Calculated properties

C-site vacancy in the interface region of SiO2 on a 4H-SiC(1-100) substrate, 0.2 Å into the 4H-SiC from interface 1, at a site bonded to 1 O + 3 Si | r²SCAN (remark: one site in one model; the defect moves or rebonds away from this site; its rebonding leaves an atom further out short of a bond; the same calculation in HSE06 missed its lab check) | disproportionation energy U_eff for 2 D^q → D^(q+1) + D^(q−1), q = +1: 1.99 eV | disproportionation energy U_eff for 2 D^q → D^(q+1) + D^(q−1), q = 0: 2.18 eV
In-vacancy defect close to the Al2O3-on-In0.5Ga0.5As(001) interface (In0.5Ga0.5As termination: As), 5.4 Å into the In0.5Ga0.5As from interface 2, the lower As-terminated (001) face of In0.5Ga0.5As against Al2O3, at a site bonded to 4 As | HSE (remark: one site in one model; the defect moves or rebonds away from this site; this method missed its lab check) | disproportionation energy U_eff for 2 D^q → D^(q+1) + D^(q−1), q = +2: -0.08 eV | disproportionation energy U_eff for 2 D^q → D^(q+1) + D^(q−1), q = +1: 0.53 eV | disproportionation energy U_eff for 2 D^q → D^(q+1) + D^(q−1), q = 0: -0.40 eV